Calculated properties

H/Si(110) surface, H-covered everywhere but the reaction site, reaction SiHCl3(g) → SiCl3* + H* (dissociative adsorption) at two bonded surface atoms (bare Si and bare Si), 1.25 nm² cell / r2SCAN+rVV10 / Si-Si distance at the transition state (a bond that the reaction forms): 3.12 Å / H-Si distance at the transition state (a bond that the reaction forms): 1.69 Å / Si-H distance at the transition state (a bond that the reaction breaks): 1.61 Å / lower bound on the transition state's imaginary frequency: 149 cm-1
Si(001)-(2×1):H with one Ge atom immediately below the reaction site, which is itself not part of the H coverage, reaction SiHCl3(g) → SiHCl2* + Cl* (dissociative adsorption) at the two atoms of one dimer (bare Si and bare Si), 2.36 nm² cell / r2SCAN+rVV10 / Si-Si distance at the transition state (a bond that the reaction forms): 3.09 Å / Cl-Si distance at the transition state (a bond that the reaction forms): 2.41 Å / Si-Cl distance at the transition state (a bond that the reaction breaks): 2.16 Å / lower bound on the transition state's imaginary frequency: 97 cm-1